First-principles data

At the r2SCAN level, the (100) surface of FeRuIrGe (P4/nmm) shows a work function of 4.79 eV. According to r2SCAN, the Zr3As(101) surface (P4_2/n) has a work function of 3.54 eV. According to r2SCAN, the Mn3Cu(001) surface (P4/nmm) has a work function of 4.31 eV. According to r2SCAN, the WPN(100) surface (Pnma) has a work function of 5.96 eV.